formula  space group  functional  result
MgMnRh$_{4}$Al$_{2}$  P4/mmm  r2SCAN meta-GGA  ρ × λ (worst axis) 16.4 ×10⁻¹⁶ Ω m²
Sr$_{4}$RhPd  C2/c  r2SCAN meta-GGA  ρ × λ (worst axis) 49.5 ×10⁻¹⁶ Ω m²
Pt$_{5}$AuZn$_{2}$  Pbam  r2SCAN meta-GGA  ρ × λ (worst axis) 12.8 ×10⁻¹⁶ Ω m²
Sr$_{3}$Ag$_{7}$In$_{2}$  R-3m  r2SCAN meta-GGA  ρ × λ (worst axis) 22.4 ×10⁻¹⁶ Ω m²
Ti4Nb3Al9  P4/mmm  r2SCAN meta-GGA  ρ × λ (worst axis) 19.8 ×10⁻¹⁶ Ω m²
WFe2Ni  I-4m2  r2SCAN meta-GGA  ρ × λ (worst axis) 11.7 ×10⁻¹⁶ Ω m²; charge-current spin polarization P$_{j}$ -13 %
Sc$_{2}$NbMn$_{5}$B$_{2}$  P4/mbm  r2SCAN meta-GGA  ρ × λ (worst axis) 44.4 ×10⁻¹⁶ Ω m²; charge-current spin polarization P$_{j}$ 38 %
BaSr$_{2}$MgO  P4/mmm  r2SCAN+rVV10  ρ × λ (worst axis) 27.6 ×10⁻¹⁶ Ω m²
La$_{3}$Au$_{2}$N  C2/c  r2SCAN meta-GGA  ρ × λ (worst axis) 41.8 ×10⁻¹⁶ Ω m²
Ag$_{5}$Au$_{12}$Al$_{2}$  Immm  r2SCAN meta-GGA  ρ × λ (worst axis) 14.7 ×10⁻¹⁶ Ω m²
Ti5FeIr4  P4/mmm  r2SCAN meta-GGA  ρ × λ (worst axis) 12.1 ×10⁻¹⁶ Ω m²; charge-current spin polarization P$_{j}$ 20 %
Ce4ThO9  I-4  r2SCAN+U  ρ × λ (worst axis) 162 ×10⁻¹⁶ Ω m²; charge-current spin polarization P$_{j}$ 100 %